DFT results

[r2SCAN+rVV10] C6H12CuN2O4 (space group P21/c): separation of the two highest valence bands in the VBM spin channel = 0.22 eV
[r2SCAN] Ba2Bi2CuMgF14 (space group C2/c): separation of the two highest valence bands in the VBM spin channel = 0.00 eV, splitting between the highest spin-up and highest spin-down valence states = 0.60 eV